a-GaZnO (Ga:Zn = 5:1), Ga atom (with a share of the trapped electrons; neighbours O at 1.89, 1.98 and 2.00 Å; nearest metal Zn at 2.54 Å; 2.34 Å from the defect) at interstitial H (charge -1; as a hydroxyl; nearest metals Zn at 2.3 Å, Ga at 2.3 Å, Ga at 2.4 Å, Ga at 2.7 Å and Ga at 3.0 Å) by r²SCAN (remark: not checked against measurements; a learned potential made the glass; metals trap two of the electrons; includes a lasting rearrangement of the glass; without the cell's charged background, about 0.2 eV higher per unit of positive charge; with the core hole its sign may differ) -> initial-state gallium 1s core-electron binding energy minus its mean value in the film without defects -0.17 eV, Ga 1s binding energy shift in the initial-state approximation, relative to the same atom without the defect -0.36 eV
amorphous In-Ga-Zn-O (In:Ga:Zn = 1:2:1), Ga atom (bonded to 5 O; 3.50 Å from the defect) at interstitial H (charge -1; as a hydroxyl; nearest metals Zn at 2.3 Å, Zn at 2.4 Å, Zn at 2.6 Å, Ga at 2.8 Å and Ga at 3.5 Å) by r²SCAN (remark: not checked against measurements; a learned potential made the glass; metals trap two of the electrons, and in HSE06 such forms are almost never as stable as charge +1; includes a lasting rearrangement of the glass; without the cell's charged background, about 0.2 eV higher per unit of positive charge; with the core hole its sign may differ) -> initial-state gallium 1s core-electron binding energy minus its mean value in the film without defects -0.08 eV, Ga 1s binding energy shift in the initial-state approximation, relative to the same atom without the defect -0.06 eV
a-GaZnO (Ga:Zn = 2:1), Ga atom (with a share of the trapped electrons; neighbours O at 1.94, 1.94 and 2.23 Å; H at 1.76 Å; nearest metal Ga at 2.50 Å; 1.74 Å from the defect) at an O vacancy with one H 3.0 Å away (charge -1; as H on metal; the missing O was bonded to 2 Ga and 2 Zn; the metals nearest to the vacant site are Ga at 1.1 Å, Ga at 1.7 Å, Zn at 2.5 Å, Ga at 3.2 Å and Zn at 3.4 Å) by r²SCAN (remark: not checked against measurements; a learned potential made the glass; metals trap two of the electrons; includes a lasting rearrangement of the glass; without the cell's charged background, about 0.2 eV higher per unit of positive charge; with the core hole its sign may differ) -> initial-state gallium 1s core-electron binding energy minus its mean value in the film without defects 0.17 eV, Ga 1s binding energy shift in the initial-state approximation, relative to the same atom without the defect 0.35 eV
amorphous In-Ga-Zn oxide (In:Ga:Zn = 1:3:2), Ga atom (bonded to 4 O; 2.67 Å from the defect) at interstitial H (charge -1; as a hydroxyl; nearest metals Ga at 2.4 Å, Ga at 2.7 Å, Ga at 2.7 Å, Zn at 2.7 Å and Zn at 2.7 Å) by r²SCAN (remark: not checked against measurements; a learned potential made the glass; metals trap two of the electrons, and in HSE06 such forms are almost never as stable as charge +1; includes a lasting rearrangement of the glass; without the cell's charged background, about 0.2 eV higher per unit of positive charge; with the core hole its sign may differ) -> initial-state gallium 1s core-electron binding energy minus its mean value in the film without defects 0.26 eV, Ga 1s binding energy shift in the initial-state approximation, relative to the same atom without the defect 0.07 eV
a-InGaO (In:Ga = 1:5), Ga atom (bonded to 5 O; 2.35 Å from the defect) at interstitial H (charge -1; as H on metal; nearest metals Ga at 1.6 Å, Ga at 2.3 Å, Ga at 2.4 Å, Ga at 2.8 Å and Ga at 3.0 Å) by r²SCAN (remark: not checked against measurements; a learned potential made the glass; usually not the lowest form at this charge; without the cell's charged background, about 0.2 eV higher per unit of positive charge; with the core hole its sign may differ) -> initial-state gallium 1s core-electron binding energy minus its mean value in the film without defects -0.34 eV, Ga 1s binding energy shift in the initial-state approximation, relative to the same atom without the defect 0.11 eV
amorphous In-Ga oxide (In:Ga = 1:1), Ga atom (bonded to 4 O; to 5 O without the defect; 2.41 Å from the defect) at an O vacancy (charge 0; the missing O was bonded to 3 In and 1 Ga; nearest metals In at 1.6 Å, In at 2.0 Å, Ga at 2.4 Å, In at 2.4 Å and In at 3.7 Å) by r²SCAN (remark: not checked against measurements; a learned potential made the glass; with the core hole its sign may differ) -> initial-state gallium 1s core-electron binding energy minus its mean value in the film without defects 0.25 eV, Ga 1s binding energy shift in the initial-state approximation, relative to the same atom without the defect 0.20 eV
amorphous In-Ga-Zn-O (In:Ga:Zn = 3:1:1), Ga atom (bonded to 4 O; 3.51 Å from the defect) at interstitial H (charge -1; as H on metal; nearest metals In at 1.8 Å, In at 1.9 Å, In at 3.1 Å, In at 3.3 Å and Ga at 3.4 Å) by r²SCAN (remark: not checked against measurements; a learned potential made the glass; usually not the lowest form at this charge; without the cell's charged background, about 0.2 eV higher per unit of positive charge; with the core hole its sign may differ) -> initial-state gallium 1s core-electron binding energy minus its mean value in the film without defects 0.14 eV, Ga 1s binding energy shift in the initial-state approximation, relative to the same atom without the defect -0.03 eV
a-Ga2O3, Ga atom (bonded to 4 O; 2.99 Å from the defect) at interstitial H (charge -1; as H on metal; nearest metals Ga at 1.5 Å, Ga at 2.2 Å, Ga at 2.7 Å, Ga at 2.8 Å and Ga at 2.9 Å) by r²SCAN (remark: not checked against measurements; a learned potential made the glass; usually not the lowest form at this charge; without the cell's charged background, about 0.2 eV higher per unit of positive charge; with the core hole its sign may differ) -> initial-state gallium 1s core-electron binding energy minus its mean value in the film without defects -0.07 eV, Ga 1s binding energy shift in the initial-state approximation, relative to the same atom without the defect 0.04 eV
amorphous In-Ga-Zn oxide (In:Ga:Zn = 5:1:6), Ga atom (bonded to 4 O; 3.72 Å from the defect) at an O vacancy holding two H (charge 0; as two H on metals; the missing O was bonded to 4 Zn; nearest metals Zn at 1.9 Å, Zn at 1.9 Å, Zn at 1.9 Å, Zn at 2.2 Å and Ga at 3.5 Å) by r²SCAN (remark: not checked against measurements; a learned potential made the glass; with the core hole its sign may differ) -> initial-state gallium 1s core-electron binding energy minus its mean value in the film without defects 0.32 eV, Ga 1s binding energy shift in the initial-state approximation, relative to the same atom without the defect -0.08 eV
amorphous In-Ga-Zn-O (In:Ga:Zn = 2:3:1), Ga atom (bonded to 4 O; 3.23 Å from the defect) at an O vacancy (charge +2; the missing O was bonded to 2 Ga and 1 Zn; nearest metals Ga at 2.0 Å, Zn at 2.1 Å, Zn at 2.7 Å, Ga at 3.2 Å and Ga at 3.2 Å) by r²SCAN (remark: not checked against measurements; a learned potential made the glass; includes a lasting rearrangement of the glass; without the cell's charged background, about 0.2 eV higher per unit of positive charge; with the core hole its sign may differ) -> initial-state gallium 1s core-electron binding energy minus its mean value in the film without defects 0.49 eV, Ga 1s binding energy shift in the initial-state approximation, relative to the same atom without the defect 0.26 eV
amorphous InGaZnO4 of low density (4.75 g/cm³), Ga atom (neighbours O at 1.81, 1.84 and 1.92 Å; H at 1.63 Å; nearest metal Zn at 2.95 Å; 1.63 Å from the defect) at an O vacancy with one H 4.1 Å away (charge +1; as H on metal; the missing O was bonded to 2 Ga and 1 Zn; the metals nearest to the vacant site are Zn at 2.0 Å, Ga at 2.5 Å, Ga at 3.3 Å, In at 3.6 Å and In at 3.7 Å) by r²SCAN (remark: not checked against measurements; a learned potential made the glass; includes a lasting rearrangement of the glass; without the cell's charged background, about 0.2 eV higher per unit of positive charge; with the core hole its sign may differ) -> initial-state gallium 1s core-electron binding energy minus its mean value in the film without defects 0.68 eV, Ga 1s binding energy shift in the initial-state approximation, relative to the same atom without the defect 0.42 eV
a-GaZnO (Ga:Zn = 1:1), Ga atom (bonded to 4 O; 3.45 Å from the defect) at an O vacancy holding one H (charge -1; as H on metal; the missing O was bonded to 2 Ga and 1 Zn; nearest metals Ga at 1.2 Å, Ga at 1.8 Å, Zn at 2.1 Å, Ga at 3.4 Å and Ga at 3.7 Å) by r²SCAN (remark: not checked against measurements; a learned potential made the glass; metals trap two of the electrons; without the cell's charged background, about 0.2 eV higher per unit of positive charge; with the core hole its sign may differ) -> initial-state gallium 1s core-electron binding energy minus its mean value in the film without defects -0.05 eV, Ga 1s binding energy shift in the initial-state approximation, relative to the same atom without the defect 0.10 eV
amorphous In-Ga-Zn-O (In:Ga:Zn = 1:1:4), Ga atom (bonded to 4 O; 3.83 Å from the defect) at an O vacancy with one H 4.2 Å away (charge -1; as H on metal; the missing O was bonded to 4 Zn; the metals nearest to the vacant site are Zn at 1.5 Å, Zn at 1.7 Å, In at 2.1 Å, Zn at 2.7 Å and Zn at 3.3 Å) by r²SCAN (remark: not checked against measurements; a learned potential made the glass; it may ionize in a larger cell; metals trap two of the electrons, and in HSE06 such forms are almost never as stable as charge +1; without the cell's charged background, about 0.2 eV higher per unit of positive charge; with the core hole its sign may differ) -> initial-state gallium 1s core-electron binding energy minus its mean value in the film without defects -0.06 eV, Ga 1s binding energy shift in the initial-state approximation, relative to the same atom without the defect 0.06 eV
amorphous In-Ga-Zn oxide (In:Ga:Zn = 1:3:6), Ga atom (bonded to 4 O; 2.75 Å from the defect) at interstitial H (charge +1; as a hydroxyl; nearest metals Ga at 2.4 Å, Zn at 2.6 Å, Zn at 2.6 Å, Ga at 2.8 Å and Zn at 3.1 Å) by r²SCAN (remark: not checked against measurements; a learned potential made the glass; without the cell's charged background, about 0.2 eV higher per unit of positive charge; with the core hole its sign may differ) -> initial-state gallium 1s core-electron binding energy minus its mean value in the film without defects 0.27 eV, Ga 1s binding energy shift in the initial-state approximation, relative to the same atom without the defect 0.08 eV
amorphous In-Ga-Zn-O (In:Ga:Zn = 10:1:1), Ga atom (bonded to 5 O; 3.78 Å from the defect) at an O vacancy holding one H (charge +1; as H on metal; the missing O was bonded to 4 In; nearest metals In at 2.0 Å, In at 2.5 Å, In at 2.6 Å, In at 3.4 Å and In at 4.2 Å) by r²SCAN (remark: not checked against measurements; a learned potential made the glass; without the cell's charged background, about 0.2 eV higher per unit of positive charge; with the core hole its sign may differ) -> initial-state gallium 1s core-electron binding energy minus its mean value in the film without defects -0.04 eV, Ga 1s binding energy shift in the initial-state approximation, relative to the same atom without the defect -0.08 eV
a-InGaO (In:Ga = 1:2), Ga atom (bonded to 4 O; to 5 O without the defect; 2.16 Å from the defect) at an O vacancy (charge +2; the missing O was bonded to 3 Ga; nearest metals Ga at 1.9 Å, Ga at 2.2 Å, Ga at 2.6 Å, In at 2.8 Å and Ga at 3.1 Å) by r²SCAN (remark: not checked against measurements; a learned potential made the glass; includes a lasting rearrangement of the glass; without the cell's charged background, about 0.2 eV higher per unit of positive charge; with the core hole its sign may differ) -> initial-state gallium 1s core-electron binding energy minus its mean value in the film without defects 0.37 eV, Ga 1s binding energy shift in the initial-state approximation, relative to the same atom without the defect 0.01 eV
a-InGaO (In:Ga = 2:1), Ga atom (bonded to 4 O; to 5 O without the defect; 2.07 Å from the defect) at an O vacancy holding one H (charge -1; as H on metal; the missing O was bonded to 3 In and 1 Ga; nearest metals In at 1.9 Å, Ga at 2.1 Å, In at 2.1 Å, In at 2.6 Å and In at 3.3 Å) by r²SCAN (remark: not checked against measurements; a learned potential made the glass; the structure isn't a minimum in HSE06; it may ionize in a larger cell; metals trap two of the electrons, and in HSE06 such forms are almost never as stable as charge +1; without the cell's charged background, about 0.2 eV higher per unit of positive charge; with the core hole its sign may differ) -> initial-state gallium 1s core-electron binding energy minus its mean value in the film without defects 0.37 eV, Ga 1s binding energy shift in the initial-state approximation, relative to the same atom without the defect 0.44 eV
amorphous In-Ga-Zn-O (In:Ga:Zn = 3:2:1), Ga atom (bonded to 4 O; 2.95 Å from the defect) at an O vacancy (charge +2; the missing O was bonded to 1 In and 2 Ga; nearest metals Ga at 1.7 Å, In at 2.4 Å, Ga at 2.9 Å, Ga at 3.0 Å and In at 3.4 Å) by r²SCAN (remark: not checked against measurements; a learned potential made the glass; includes a lasting rearrangement of the glass; without the cell's charged background, about 0.2 eV higher per unit of positive charge; with the core hole its sign may differ) -> initial-state gallium 1s core-electron binding energy minus its mean value in the film without defects 0.03 eV, Ga 1s binding energy shift in the initial-state approximation, relative to the same atom without the defect 0.27 eV
amorphous In-Ga-Zn-O (In:Ga:Zn = 1:4:1), Ga atom (bonded to 4 O; 3.98 Å from the defect) at an O vacancy (charge +2; the missing O was bonded to 2 Ga and 1 Zn; nearest metals Ga at 1.6 Å, Ga at 2.4 Å, Zn at 2.7 Å, Ga at 3.0 Å and Ga at 3.5 Å) by r²SCAN (remark: not checked against measurements; a learned potential made the glass; includes a lasting rearrangement of the glass; without the cell's charged background, about 0.2 eV higher per unit of positive charge; with the core hole its sign may differ) -> initial-state gallium 1s core-electron binding energy minus its mean value in the film without defects 0.17 eV, Ga 1s binding energy shift in the initial-state approximation, relative to the same atom without the defect -0.02 eV
a-GaZnO (Ga:Zn = 1:5), Ga atom (bonded to 4 O; 3.71 Å from the defect) at an O vacancy with one H 2.3 Å away (charge -1; as H on metal; the missing O was bonded to 2 Ga and 1 Zn; the metals nearest to the vacant site are Ga at 1.6 Å, Ga at 1.8 Å, Zn at 2.5 Å, Zn at 2.9 Å and Zn at 3.3 Å) by r²SCAN (remark: not checked against measurements; a learned potential made the glass; metals trap two of the electrons, and in HSE06 such forms are almost never as stable as charge +1; without the cell's charged background, about 0.2 eV higher per unit of positive charge; with the core hole its sign may differ) -> initial-state gallium 1s core-electron binding energy minus its mean value in the film without defects -0.26 eV, Ga 1s binding energy shift in the initial-state approximation, relative to the same atom without the defect 0.00 eV
amorphous In-Ga-Zn oxide (In:Ga:Zn = 2:1:3), Ga atom (bonded to 4 O; 2.67 Å from the defect) at interstitial H (charge -1; as a hydroxyl; nearest metals Zn at 2.5 Å, Zn at 2.5 Å, In at 2.7 Å, Ga at 2.7 Å and Zn at 3.2 Å) by r²SCAN (remark: not checked against measurements; a learned potential made the glass; it may ionize in a larger cell; metals trap two of the electrons, and in HSE06 such forms are almost never as stable as charge +1; without the cell's charged background, about 0.2 eV higher per unit of positive charge; with the core hole its sign may differ) -> initial-state gallium 1s core-electron binding energy minus its mean value in the film without defects 0.14 eV, Ga 1s binding energy shift in the initial-state approximation, relative to the same atom without the defect -0.02 eV
amorphous In-Ga oxide (In:Ga = 3:1), Ga atom (bonded to 4 O; 2.90 Å from the defect) at an O vacancy holding one H (charge +1; as H on metal; the missing O was bonded to 4 In; nearest metals In at 2.2 Å, In at 2.4 Å, In at 2.6 Å, In at 2.7 Å and Ga at 2.9 Å) by r²SCAN (remark: not checked against measurements; a learned potential made the glass; without the cell's charged background, about 0.2 eV higher per unit of positive charge; with the core hole its sign may differ) -> initial-state gallium 1s core-electron binding energy minus its mean value in the film without defects 0.14 eV, Ga 1s binding energy shift in the initial-state approximation, relative to the same atom without the defect -0.03 eV